{"formula": "amorphous-Al₂O₃/β-Ga₂O₃(2̄01) stack", "case": "O atom (bonded to 1 Al at 1.78 Å and 2 Ga at 1.85 to 2.02 Å; 1.9 Å from the defect's centre; 0.7 Å into the amorphous Al2O3 from the interface) at an O vacancy (charge +2; 0.8 Å into the β-Ga2O3 from the interface) in a stack", "xc": "HSE06 ΔSCF", "remark": "atoms' shifts narrowly missed their lab check; one small model of the interface; the glass has partly ordered; includes a wider rearrangement of the stack; includes this model's interface dipole", "core-level O 1s binding-energy shift relative to the mean line inside the β-Ga₂O₃ without the defect [eV]": 1.35}
{"formula": "O-covered Mo(110) (0.50 ML, threefold sites, 2×1)", "case": "O atom (in C4H10O3P; bonded to P, and to Mo of the surface; accepting an H bond from O) of reacted BuPO3H2 (split into C4H10O3P (on Mo) and H (on O)), coverage 0.55 × 10¹⁴ cm⁻²", "xc": "RPBE ΔSCF on r²SCAN+rVV10 geometries", "remark": "not checked against measurements; other products may be lower", "core-level O 1s binding-energy shift (relative to O bonded to P in gaseous BuPO3H2, after adding the adsorbate-free surface's work function) [eV]": -0.23}
{"formula": "metal-insulator-metal stack (amorphous HfO₂, Ti₃AlC(001) electrodes)", "case": "added O atom (bonded to 1 Al at 1.84 Å and 4 Ti at 2.03 to 2.08 Å; 4.0 Å into the electrode from the electrode's outer plane) at interstitial O (4.0 Å into the electrode from the electrode's outer plane) in a stack", "xc": "PBEsol ΔSCF on r²SCAN geometries", "remark": "atoms' shifts narrowly missed their lab check; one small model of the interface; the stack's own moments are left out; the shift's zero is unsure by a few tenths of an eV; includes this model's interface dipole", "O 1s binding energy shift with respect to the average in defect-free amorphous HfO₂ at 3–5.5 Å from the metal [eV]": 0.33, "initial-state part of the O 1s XPS chemical shift, measured from the mean line position 3–5.5 Å away from the metal in amorphous HfO₂ with the defect absent [eV]": 0.80, "total minus initial-state O 1s binding-energy shift, both referenced to the average 3–5.5 Å from the metal in amorphous HfO₂ without the defect [eV]": -0.47}
{"formula": "a-In–Ga–Zn–O with cation ratio In:Ga:Zn = 2:3:1", "case": "O atom (neighbours Ga at 1.87 Å (which has 4 O), In at 2.20 Å (6 O), Zn at 2.22 Å (5 O), In at 2.24 Å (6 O)), defect-free, melt-quenched sample 7", "xc": "r²SCAN ΔSCF", "remark": "not checked against measurements; a learned potential made the glass", "XPS chemical shift ΔEb of the O 1s level relative to its mean in the defect-free film [eV]": -0.12}
{"formula": "SiO2 on Si(110)", "case": "O atom (bonded to 2 Si at 1.60 to 1.65 Å with an angle of 159°; 2.9 Å from the defect's centre; 0.4 Å into the amorphous SiO2 from the interface) at interstitial H (charge -1; 1.1 Å into the amorphous SiO2 from the interface) in a stack", "xc": "HSE06 ΔSCF", "remark": "atoms' shifts narrowly missed their lab check; one small model of the interface", "ΔEB(O 1s) relative to the same atom in the defect-free system [eV]": -0.53}
{"formula": "a-In–Ga–Zn–O with cation ratio In:Ga:Zn = 4:1:1", "case": "O atom (of a hydroxyl; neighbours In at 2.09 Å (which has 5 O), In at 2.28 Å (6 O), In at 2.41 Å (6 O); H at 0.972 Å; 0.97 Å from the defect) at interstitial H (charge +1; as a hydroxyl; nearest metals In at 2.5 Å, In at 2.5 Å, In at 2.8 Å, In at 3.0 Å and In at 3.3 Å)", "xc": "r²SCAN ΔSCF", "remark": "a learned potential made the glass; without the cell's charged background, about 0.2 eV higher per unit of positive charge", "XPS chemical shift ΔEb of the O 1s level relative to its mean in the defect-free film [eV]": 1.67}
{"formula": "amorphous InGaO_x (In/Ga = 1/2)", "case": "O atom (of those within 4 Å) whose 1s level changes most at an O vacancy (charge +2)", "xc": "r²SCAN ΔSCF", "remark": "not checked against measurements; a learned potential made the glass; without the cell's charged background, about 0.2 eV higher per unit of positive charge; some sites include a lasting rearrangement of the glass", "mean core-level binding-energy shift ΔEB of O 1s (16 sites bonded to 1 In and 2 Ga, zero at the O average of the defect-free film) [eV]": 0.34}
{"formula": "a-In–Ga–Zn–O with cation ratio In:Ga:Zn = 2:1:2", "case": "O atom (neighbours Zn at 1.88 Å (which has 3 O), In at 2.01 Å (4 O), In at 2.08 Å (6 O); 2.96 Å from the defect) at an O vacancy holding one H (charge +1; as H on metal; the missing O was bonded to 1 In, 1 Ga and 1 Zn; nearest metals Ga at 1.9 Å, Zn at 2.2 Å, Zn at 2.7 Å, In at 3.0 Å and Ga at 3.7 Å)", "xc": "LAK ΔSCF on r²SCAN geometries", "remark": "not checked against measurements; a learned potential made the glass; without the cell's charged background, about 0.2 eV higher per unit of positive charge", "XPS chemical shift ΔEb of the O 1s level relative to its mean in the defect-free film [eV]": -0.06}
{"formula": "bare Ti(0001) slab", "case": "O atom (in C4MoO4; bonded to C) of reacted Mo(CO)6 (split into C4MoO4 (on Ti), C (on Ti), O (on Ti) and CO (on Ti)), coverage 0.84 × 10¹⁴ cm⁻²", "xc": "r²SCAN ΔSCF on r²SCAN+rVV10 geometries", "remark": "not checked against measurements; other products may be lower; a charge-transfer final state, so the main line may lie higher", "O 1s XPS chemical shift (work function of the adsorbate-free surface added) from O bound to C in gas-phase molybdenum hexacarbonyl [eV]": -3.22, "final-state (screening) part of the O 1s shift (relative to O bonded to C in gaseous hexacarbonylmolybdenum, after adding the adsorbate-free surface's work function) [eV]": -2.43}
{"formula": "amorphous InGaO_x (In/Ga = 2/1)", "case": "O atom (neighbours Ga at 1.88 Å (which has 4 O), In at 2.09 Å (5 O), In at 2.13 Å (5 O); 2.59 Å from the defect) at an O vacancy (charge +2; the missing O was bonded to 4 In; nearest metals In at 2.1 Å, In at 2.2 Å, In at 2.4 Å, In at 2.7 Å and In at 3.2 Å)", "xc": "r²SCAN ΔSCF", "remark": "not checked against measurements; a learned potential made the glass; without the cell's charged background, about 0.2 eV higher per unit of positive charge", "XPS chemical shift ΔEb of the O 1s level relative to its mean in the defect-free film [eV]": 0.34}